DFT results

Ga5RuU (P4/mmm), Au on the Ru site, dopant: Au, 25%; TM (remark: not the ground state); density of states within about 0.4 eV of the Fermi energy: 0.754 states/eV per atom; electron spin polarization in an energy window around E_F: 21.25 %; highest spin magnetic moment among all atomic sites: 1.699 μ_B
B5As3Sb2 (C2), (100) surface, 11.7 Å film; TM; theoretical bandgap: 0.30 eV
ScZr3Ru4 (R-3m), (10-10) surface, 5.3 Å film; vdW-DF-C09; theoretical bandgap: 0.00 eV
Zn3Hg5Se4Te4 (P1); r2SCAN; mean atomic volume: 29.7 Å^3/atom
Pt3Fe2 (Fdd2); HSE06 (remark: doubtful: it includes the strain energy of another functional's geometry); formation enthalpy: -0.42 eV atom⁻¹
CuNiSr2As2 (P-6m2), neutral Cu vacancy, 24-atom simulation cell; HISS (remark: doubtful); density of states within about 0.4 eV of the Fermi energy: 0.326 states/eV per atom
Pd4RhCa5 (P4/mmm); r2SCAN+rVV10; formation enthalpy: -0.56 eV atom⁻¹
Ni2Pd4Ge2Si (Amm2), (010) surface plane, t_film = 5.4 Å; LDA; theoretical bandgap: 0.00 eV
AlAu5Mn (P4/mmm); r2SCAN; density of states within about 0.4 eV of the Fermi energy: 0.300 states/eV per atom; highest spin magnetic moment among all atomic sites: 4.513 μ_B
AgPt2Mo9 (P2/m), neutral Ag-on-Pt antisite, 24-atom simulation cell; r2SCAN+D3(BJ); density of states within about 0.4 eV of the Fermi energy: 0.694 states/eV per atom
Al5CuNi2 (R3m), neutral Al-on-Ni antisite (6-fold site), 32-atom simulation cell; HISS; density of states within about 0.4 eV of the Fermi energy: 0.303 states/eV per atom
TaPd6Zn (P4/mmm); HSE06; density of states within about 0.4 eV of the Fermi energy: 0.282 states/eV per atom
SnAgScS4 (Imma); BEEF-vdW; theoretical HOMO-LUMO energy gap ΔE_HL: 0.192 eV
In2NiRh4Mg (P4/mmm), neutral Ni-on-Mg antisite, 32 atoms per supercell, pure elements as reference; PBEsol; defect formation enthalpy ΔH_f: 1.76 eV
CrCo5 (Amm2); PBEsol (remark: doubtful); minimum optical phonon frequency ω_min at the Γ point (imaginary modes negative): 141.8 cm⁻¹
Cu2RhMg (P4/mmm); HSE06; density of states within about 0.4 eV of the Fermi energy: 0.339 states/eV per atom
Ca2SiO4 (C2/c), (001) surface, 14.9 Å film; r2SCAN+rVV10; theoretical bandgap: 4.53 eV
Au2PdMg8 (Immm), (001) surface plane, t_film = 6.2 Å; r2SCAN+SOC (remark: doubtful: it includes the strain energy of another functional's geometry); surface energy per unit area: 0.97 J/m^2
Sn2ZrS2Se4 (P3m1); SCAN0; theoretical max. energy gap near E_F: 2.149 eV; theoretical HOMO-LUMO energy gap ΔE_HL: 2.149 eV
Zn3Mg2S2O3 (P1); HSE06; Debye temperature from elastic constants: 411.8 K
VAl2Cl8 (C2/c), neutral He interstitial, 44-atom cell; r2SCAN+D3(BJ); net magnetic moment of the simulation cell (spin only): 12 μ_B; highest spin magnetic moment among all atomic sites: 2.604 μ_B
ZnCs4As2 (R-3m), (11-20) surface plane, t_film = 12.3 Å; r2SCAN; surface energy per unit area: 0.23 J/m^2
Sn3Pd12Mo (P4/mmm), Sb on the Sn site (site 1 of 2), sublattice concentration 1/6; PBEsol; energy of substitution: 0.70 eV
Cs2SiH6 (P-3m1), (11-20) surface plane, t_film = 5.7 Å; EV93; EA: 1.78 eV